Relaxed structures from a DFT study of interstitial H at the perfect basal screw dislocation in GaN (P63mc)

They can include metastable forms and reference structures, such as a clean host or a free molecule. Learned potentials proposed many of the starting structures, and made any amorphous part.

The defect in the perfect supercell (Ga288HN288), relaxed in r2SCAN:
577
Lattice="16.5425 -15.5511 0 16.5425 15.5511 0 0 0 12.7345" pbc="T T T"
N 18.37 -13.619 0.021
N 20.215 -11.011 0.005
Ga 18.381 -10.361 0.003
N 12.868 -8.411 -0.001
N 18.381 -8.414 0.002
N 23.895 -8.417 0
Ga 9.194 -7.778 -0.001
Ga 14.706 -7.772 -0.001
Ga 20.22 -7.772 0
N 9.195 -5.825 0
N 14.707 -5.822 0
N 20.22 -5.822 0
Ga 7.359 -5.19 -0.001
Ga 12.87 -5.183 0
Ga 18.382 -5.181 0
N 7.357 -3.235 0
N 12.869 -3.231 0
N 18.382 -3.23 -0.001
Ga 9.197 -2.595 0
Ga 14.707 -2.592 0
Ga 20.22 -2.592 -0.001
N 3.661 -0.652 0.026
N 9.194 -0.642 0.001
N 14.707 -0.639 0
Ga 7.362 -0.002 0.002
Ga 12.869 -0.001 0
Ga 18.382 -0.001 -0.001
N 7.353 1.95 0.003
N 12.867 1.952 0
Ga 3.682 2.594 0.01
Ga 9.194 2.59 0.001
Ga 14.706 2.589 -0.001
N 9.19 4.542 0
Ga 7.354 5.183 0.001
Ga 12.866 5.179 -0.001
Ga 9.19 7.772 -0.001
Ga 32.031 0.076 1.534
N 15.613 -13.569 1.583
Ga 17.457 -12.947 1.603
N 11.95 -11.006 1.591
N 17.462 -11.006 1.596
Ga 15.622 -10.359 1.592
Ga 21.142 -10.361 1.592
N 10.113 -8.416 1.591
N 15.626 -8.412 1.592
N 21.138 -8.413 1.592
Ga 11.949 -7.773 1.591
Ga 17.463 -7.77 1.593
Ga 22.978 -7.775 1.592
N 6.44 -5.827 1.591
N 11.951 -5.822 1.592
N 17.464 -5.821 1.592
N 22.976 -5.823 1.591
Ga 10.114 -5.186 1.592
Ga 15.626 -5.181 1.592
Ga 21.139 -5.183 1.591
Ga 26.65 -5.188 1.589
N 4.602 -3.237 1.592
N 10.113 -3.233 1.592
N 15.626 -3.23 1.591
N 21.139 -3.231 1.591
N 26.652 -3.234 1.588
Ga 6.445 -2.599 1.593
Ga 11.952 -2.593 1.592
Ga 17.464 -2.591 1.591
Ga 22.976 -2.594 1.59
Ga 28.485 -2.597 1.585
N 6.441 -0.644 1.594
N 11.95 -0.64 1.592
N 17.463 -0.639 1.591
N 22.977 -0.641 1.59
N 28.49 -0.641 1.587
Ga 4.619 0.003 1.6
Ga 10.115 -0.002 1.593
Ga 15.626 -0.001 1.591
Ga 21.138 -0.002 1.59
Ga 26.646 -0.002 1.589
N 4.598 1.952 1.599
N 10.11 1.951 1.593
N 15.625 1.952 1.591
N 21.14 1.952 1.59
N 26.653 1.951 1.589
Ga 6.443 2.594 1.595
Ga 11.95 2.589 1.592
Ga 17.463 2.589 1.59
Ga 22.977 2.588 1.59
Ga 28.486 2.594 1.589
N 6.434 4.544 1.594
N 11.947 4.543 1.591
N 17.463 4.544 1.59
N 22.979 4.542 1.59
Ga 10.11 5.181 1.592
Ga 15.624 5.179 1.59
Ga 21.141 5.177 1.59
Ga 26.652 5.183 1.59
N 10.109 7.134 1.591
N 15.624 7.136 1.589
N 21.143 7.131 1.59
Ga 11.946 7.77 1.59
Ga 17.464 7.766 1.589
Ga 22.982 7.769 1.591
N 11.947 9.726 1.588
N 17.465 9.729 1.587
Ga 15.614 10.341 1.585
Ga 21.147 10.355 1.591
N 15.625 12.307 1.579
Ga 17.487 12.805 1.551
N 0.853 -0.694 1.712
H 16.895 14.555 2.561
N 18.394 -13.57 3.193
Ga 14.694 -12.941 3.192
N 14.705 -10.999 3.185
N 20.224 -10.995 3.187
Ga 12.864 -10.362 3.183
Ga 18.384 -10.359 3.188
N 12.869 -8.412 3.183
N 18.382 -8.412 3.184
N 23.895 -8.415 3.184
Ga 9.194 -7.778 3.183
Ga 14.706 -7.771 3.184
Ga 20.221 -7.773 3.185
N 9.195 -5.825 3.184
N 14.707 -5.821 3.184
N 20.22 -5.822 3.184
N 25.733 -5.825 3.182
Ga 7.359 -5.189 3.184
Ga 12.869 -5.183 3.184
Ga 18.383 -5.182 3.184
Ga 23.895 -5.185 3.183
N 7.357 -3.235 3.185
N 12.869 -3.231 3.184
N 18.382 -3.23 3.183
N 23.895 -3.232 3.182
N 29.411 -3.233 3.176
Ga 3.691 -2.606 3.185
Ga 9.197 -2.595 3.185
Ga 14.707 -2.592 3.184
Ga 20.22 -2.592 3.183
Ga 25.732 -2.595 3.181
N 3.715 -0.646 3.196
N 9.196 -0.642 3.185
N 14.707 -0.639 3.183
N 20.22 -0.64 3.182
N 25.734 -0.642 3.181
N 31.256 -0.636 3.164
Ga 7.363 -0.002 3.188
Ga 12.869 -0.002 3.184
Ga 18.382 -0.001 3.183
Ga 23.894 -0.003 3.182
Ga 29.395 -0.001 3.184
N 7.354 1.95 3.187
N 12.867 1.952 3.184
N 18.382 1.952 3.182
N 23.897 1.95 3.182
N 29.41 1.951 3.181
Ga 3.701 2.617 3.191
Ga 9.195 2.59 3.186
Ga 14.706 2.589 3.183
Ga 20.22 2.589 3.182
Ga 25.733 2.59 3.182
N 9.19 4.543 3.184
N 14.705 4.543 3.182
N 20.221 4.543 3.182
N 25.736 4.542 3.182
Ga 7.355 5.184 3.186
Ga 12.866 5.179 3.183
Ga 18.383 5.179 3.182
Ga 23.897 5.18 3.182
N 12.866 7.134 3.182
N 18.384 7.135 3.181
N 23.899 7.133 3.183
Ga 9.191 7.773 3.183
Ga 14.703 7.767 3.183
Ga 20.225 7.764 3.183
N 14.703 9.724 3.182
N 20.228 9.721 3.183
Ga 18.391 10.34 3.189
Ga 12.863 10.36 3.18
N 18.391 12.306 3.178
Ga 14.699 12.947 3.175
Ga 1.954 0.073 3.274
N 15.627 -13.592 4.771
Ga 17.46 -12.942 4.792
N 11.95 -11.007 4.774
N 17.463 -10.999 4.78
Ga 15.624 -10.358 4.778
Ga 21.143 -10.361 4.783
N 10.113 -8.416 4.774
N 15.626 -8.411 4.776
N 21.139 -8.412 4.777
Ga 11.95 -7.774 4.775
Ga 17.464 -7.771 4.777
Ga 22.978 -7.775 4.776
N 6.439 -5.826 4.776
N 11.951 -5.823 4.776
N 17.464 -5.821 4.776
N 22.977 -5.823 4.774
Ga 10.114 -5.186 4.776
Ga 15.626 -5.182 4.776
Ga 21.139 -5.183 4.775
Ga 26.65 -5.188 4.773
N 4.601 -3.235 4.777
N 10.113 -3.233 4.776
N 15.626 -3.23 4.775
N 21.139 -3.231 4.774
N 26.653 -3.234 4.772
Ga 6.444 -2.599 4.778
Ga 11.952 -2.593 4.776
Ga 17.463 -2.592 4.775
Ga 22.976 -2.594 4.774
Ga 28.488 -2.598 4.772
N 0.931 -0.636 4.765
N 6.449 -0.644 4.783
N 11.95 -0.64 4.776
N 17.463 -0.639 4.774
N 22.977 -0.641 4.773
N 28.491 -0.643 4.772
Ga 4.628 0.001 4.8
Ga 10.114 -0.002 4.778
Ga 15.625 -0.001 4.775
Ga 21.138 -0.002 4.774
Ga 26.649 -0.003 4.773
Ga 32.166 0.013 4.774
N 26.654 1.95 4.773
N 4.6 1.952 4.782
N 10.11 1.951 4.777
N 15.625 1.952 4.775
N 21.14 1.951 4.774
Ga 6.442 2.593 4.781
Ga 11.95 2.589 4.776
Ga 17.463 2.589 4.774
Ga 22.977 2.589 4.774
Ga 28.487 2.592 4.775
N 6.435 4.544 4.778
N 11.948 4.543 4.775
N 17.463 4.543 4.774
N 22.979 4.542 4.774
Ga 10.11 5.181 4.776
Ga 15.624 5.178 4.774
Ga 21.141 5.178 4.774
Ga 26.653 5.183 4.774
N 10.109 7.135 4.775
N 15.625 7.133 4.773
N 21.142 7.133 4.775
Ga 11.947 7.771 4.774
Ga 17.463 7.766 4.775
Ga 22.981 7.77 4.775
N 11.947 9.726 4.772
N 17.463 9.724 4.774
Ga 15.625 10.361 4.771
Ga 21.146 10.359 4.777
N 15.63 12.322 4.764
Ga 17.47 12.946 4.775
N 18.382 -13.602 6.372
Ga 14.703 -12.955 6.368
N 14.707 -11.006 6.367
N 20.22 -11.007 6.37
Ga 12.867 -10.366 6.366
Ga 18.384 -10.362 6.373
N 12.87 -8.415 6.366
N 18.382 -8.413 6.369
N 23.895 -8.416 6.368
Ga 9.194 -7.778 6.367
Ga 14.706 -7.772 6.368
Ga 20.221 -7.773 6.37
N 9.195 -5.825 6.367
N 14.707 -5.822 6.367
N 20.22 -5.822 6.367
N 25.733 -5.825 6.365
Ga 7.359 -5.189 6.368
Ga 12.87 -5.183 6.367
Ga 18.382 -5.182 6.368
Ga 23.895 -5.186 6.366
N 7.357 -3.235 6.37
N 12.869 -3.231 6.367
N 18.382 -3.23 6.367
N 23.896 -3.233 6.365
N 29.412 -3.233 6.361
Ga 3.684 -2.598 6.369
Ga 9.197 -2.595 6.369
Ga 14.707 -2.592 6.367
Ga 20.22 -2.593 6.366
Ga 25.732 -2.595 6.364
N 3.679 -0.642 6.373
N 9.196 -0.642 6.371
N 14.707 -0.639 6.367
N 20.22 -0.64 6.365
N 25.734 -0.642 6.363
N 31.253 -0.641 6.355
Ga 1.843 -0.002 6.384
Ga 7.363 -0.003 6.377
Ga 12.869 -0.002 6.368
Ga 18.382 -0.001 6.366
Ga 23.894 -0.003 6.365
Ga 29.408 -0.001 6.362
N 7.354 1.95 6.373
N 12.867 1.952 6.368
N 18.382 1.952 6.366
N 23.897 1.95 6.365
N 29.412 1.951 6.364
Ga 3.68 2.594 6.375
Ga 9.194 2.59 6.37
Ga 14.706 2.589 6.367
Ga 20.22 2.589 6.365
Ga 25.733 2.59 6.365
N 9.191 4.543 6.368
N 14.705 4.543 6.366
N 20.221 4.542 6.366
N 25.736 4.542 6.366
Ga 7.355 5.183 6.37
Ga 12.867 5.18 6.367
Ga 18.383 5.178 6.365
Ga 23.897 5.18 6.366
N 12.867 7.134 6.365
N 18.384 7.133 6.365
N 23.899 7.134 6.366
Ga 9.19 7.773 6.367
Ga 14.704 7.77 6.364
Ga 20.222 7.769 6.366
N 14.706 9.727 6.361
N 20.222 9.725 6.366
Ga 12.866 10.362 6.364
Ga 18.385 10.358 6.365
N 18.386 12.317 6.362
Ga 14.705 12.954 6.36
N 15.625 -13.601 7.957
Ga 17.461 -12.958 7.965
N 11.95 -11.008 7.957
N 17.464 -11.009 7.963
Ga 15.625 -10.364 7.959
Ga 21.14 -10.368 7.963
N 10.113 -8.417 7.958
N 15.626 -8.414 7.959
N 21.138 -8.417 7.961
Ga 11.95 -7.776 7.958
Ga 17.463 -7.773 7.961
Ga 22.976 -7.777 7.96
N 6.437 -5.826 7.959
N 11.951 -5.824 7.959
N 17.464 -5.822 7.96
N 22.976 -5.825 7.958
Ga 10.114 -5.186 7.959
Ga 15.626 -5.182 7.959
Ga 21.138 -5.184 7.959
Ga 26.651 -5.188 7.956
N 4.599 -3.235 7.959
N 10.113 -3.233 7.96
N 15.626 -3.23 7.959
N 21.138 -3.232 7.958
N 26.653 -3.234 7.955
Ga 6.439 -2.597 7.96
Ga 11.952 -2.593 7.96
Ga 17.464 -2.592 7.958
Ga 22.976 -2.594 7.957
Ga 28.489 -2.597 7.953
N 0.917 -0.645 7.967
N 6.434 -0.643 7.965
N 11.95 -0.64 7.961
N 17.463 -0.639 7.958
N 22.976 -0.641 7.956
N 28.492 -0.643 7.951
Ga 4.6 -0.003 7.968
Ga 10.114 -0.002 7.963
Ga 15.626 -0.001 7.959
Ga 21.138 -0.002 7.957
Ga 26.65 -0.003 7.954
Ga 32.163 -0.001 7.952
N 4.594 1.948 7.967
N 26.654 1.95 7.956
N 10.11 1.951 7.962
N 15.625 1.952 7.958
N 21.139 1.951 7.957
Ga 6.435 2.59 7.964
Ga 11.949 2.589 7.96
Ga 17.463 2.589 7.957
Ga 22.977 2.589 7.956
Ga 28.488 2.591 7.955
N 6.433 4.542 7.961
N 11.947 4.543 7.958
N 17.463 4.542 7.957
N 22.979 4.542 7.957
Ga 10.11 5.181 7.96
Ga 15.624 5.179 7.957
Ga 21.14 5.179 7.957
Ga 26.654 5.182 7.957
N 10.109 7.134 7.958
N 15.625 7.134 7.955
N 21.141 7.133 7.957
Ga 11.947 7.771 7.957
Ga 17.463 7.768 7.955
Ga 22.98 7.77 7.958
N 11.947 9.725 7.955
N 17.463 9.725 7.954
Ga 15.624 10.36 7.953
Ga 21.144 10.36 7.958
N 15.625 12.316 7.951
Ga 17.461 12.949 7.954
Ga 14.701 -12.956 9.544
Ga 12.867 -10.366 9.549
Ga 9.194 -7.778 9.549
Ga 14.706 -7.773 9.55
N 25.732 -5.826 9.548
Ga 7.359 -5.189 9.55
Ga 23.894 -5.186 9.549
N 23.895 -3.233 9.548
N 29.409 -3.235 9.545
Ga 3.681 -2.601 9.55
Ga 20.22 -2.592 9.55
Ga 25.731 -2.596 9.546
N 20.22 -0.64 9.549
N 25.731 -0.643 9.544
N 31.246 -0.644 9.541
Ga 18.382 -0.001 9.55
Ga 23.892 -0.003 9.547
Ga 29.403 -0.002 9.542
N 18.382 1.952 9.549
N 23.896 1.95 9.548
N 29.41 1.95 9.548
Ga 14.706 2.589 9.55
Ga 20.22 2.588 9.549
Ga 25.732 2.59 9.547
N 14.705 4.542 9.549
N 20.221 4.542 9.549
N 25.736 4.542 9.549
Ga 12.867 5.18 9.55
Ga 18.383 5.177 9.548
Ga 23.897 5.18 9.549
N 12.866 7.134 9.548
N 18.384 7.132 9.546
N 23.899 7.133 9.549
Ga 9.19 7.772 9.55
Ga 14.704 7.769 9.546
Ga 20.222 7.768 9.548
N 14.704 9.724 9.545
N 20.222 9.724 9.549
Ga 12.864 10.361 9.546
Ga 18.384 10.356 9.543
N 18.383 12.315 9.543
Ga 14.701 12.951 9.54
N 18.378 -13.606 9.562
N 14.707 -11.007 9.55
N 20.218 -11.011 9.555
Ga 18.383 -10.367 9.554
N 12.87 -8.415 9.55
N 18.381 -8.417 9.553
N 23.894 -8.418 9.552
Ga 20.22 -7.775 9.552
N 9.195 -5.825 9.55
N 14.708 -5.822 9.551
N 20.22 -5.824 9.551
Ga 12.87 -5.183 9.55
Ga 18.383 -5.182 9.551
N 7.357 -3.234 9.551
N 12.87 -3.231 9.551
N 18.382 -3.231 9.55
Ga 9.196 -2.595 9.551
Ga 14.708 -2.592 9.551
N 3.672 -0.645 9.562
N 9.19 -0.641 9.554
N 14.707 -0.639 9.551
Ga 1.839 -0.005 9.552
Ga 7.355 -0.003 9.556
Ga 12.87 -0.002 9.552
N 7.35 1.949 9.556
N 12.868 1.951 9.551
Ga 3.677 2.59 9.557
Ga 9.191 2.589 9.553
N 9.189 4.542 9.552
Ga 7.353 5.181 9.553
N 15.62 -13.599 11.141
Ga 17.454 -12.956 11.145
N 11.949 -11.006 11.14
N 17.463 -11.011 11.149
Ga 15.624 -10.36 11.139
Ga 21.138 -10.368 11.145
N 10.113 -8.416 11.141
N 15.626 -8.412 11.142
N 21.137 -8.417 11.145
Ga 11.949 -7.774 11.141
Ga 17.464 -7.772 11.143
Ga 22.976 -7.777 11.143
N 6.44 -5.827 11.141
N 11.951 -5.823 11.142
N 17.464 -5.822 11.143
N 22.976 -5.825 11.142
Ga 10.114 -5.186 11.142
Ga 15.626 -5.182 11.142
Ga 21.138 -5.184 11.142
Ga 26.649 -5.188 11.139
N 4.602 -3.236 11.14
N 10.113 -3.233 11.143
N 15.626 -3.23 11.142
N 21.138 -3.232 11.141
N 26.65 -3.235 11.139
Ga 6.443 -2.599 11.143
Ga 11.952 -2.593 11.143
Ga 17.464 -2.591 11.142
Ga 22.976 -2.594 11.14
Ga 28.485 -2.599 11.134
N 11.95 -0.64 11.143
N 17.464 -0.639 11.142
N 22.977 -0.641 11.14
N 28.481 -0.644 11.129
Ga 4.601 -0.005 11.146
Ga 10.114 -0.002 11.144
Ga 15.626 -0.001 11.142
Ga 21.138 -0.002 11.141
Ga 26.642 -0.002 11.135
Ga 32.151 0.004 11.125
N 10.11 1.95 11.144
N 15.625 1.952 11.142
N 21.14 1.951 11.141
N 26.651 1.95 11.139
Ga 6.435 2.59 11.147
Ga 11.949 2.589 11.143
Ga 17.463 2.589 11.141
Ga 22.977 2.589 11.14
Ga 28.484 2.594 11.136
N 6.431 4.541 11.146
N 11.947 4.542 11.142
N 17.463 4.543 11.14
N 22.979 4.542 11.141
Ga 10.11 5.181 11.143
Ga 15.624 5.177 11.14
Ga 21.141 5.177 11.14
Ga 26.652 5.183 11.14
N 10.109 7.134 11.142
N 15.623 7.132 11.138
N 21.143 7.132 11.139
Ga 11.946 7.77 11.14
Ga 17.462 7.762 11.136
Ga 22.981 7.769 11.14
N 11.946 9.725 11.138
N 17.46 9.718 11.132
Ga 15.621 10.355 11.135
Ga 21.147 10.357 11.138
N 15.623 12.314 11.135
Ga 17.457 12.938 11.126
N 0.908 -0.652 11.168
N 6.43 -0.644 11.151
N 4.589 1.945 11.153
Ga 14.689 -12.933 12.716
N 14.704 -10.994 12.732
Ga 12.862 -10.36 12.732
N 25.733 -5.825 12.732
Ga 23.894 -5.186 12.733
N 23.895 -3.233 12.732
N 29.407 -3.235 12.729
Ga 3.695 -2.613 12.732
Ga 25.731 -2.595 12.731
N 20.22 -0.64 12.733
N 25.733 -0.642 12.731
N 31.222 -0.645 12.704
Ga 1.871 0.015 12.68
Ga 23.893 -0.003 12.732
Ga 29.376 0.001 12.716
N 18.382 1.952 12.733
N 23.896 1.95 12.732
N 29.406 1.953 12.73
Ga 20.22 2.589 12.733
Ga 25.732 2.59 12.732
N 14.705 4.543 12.733
N 20.221 4.543 12.732
N 25.736 4.543 12.733
Ga 18.383 5.178 12.732
Ga 23.897 5.18 12.733
N 12.865 7.133 12.732
N 18.384 7.135 12.731
N 23.899 7.133 12.733
Ga 14.703 7.765 12.729
Ga 20.227 7.762 12.732
N 14.701 9.721 12.726
N 20.23 9.718 12.732
Ga 18.392 10.327 12.716
Ga 12.861 10.36 12.729
N 18.401 12.294 12.701
Ga 14.698 12.945 12.722
